bcc W Σ5 (310)[001] symmetrical tilt grain boundary with Ag impurity, most compressed W substitutional site, solute coverage 1/0.79 nm⁻² / r2SCAN (remark: this method missed its lab check) / energy change on moving the solute from a substitutional site in bulk W to the segregation site -0.01 eV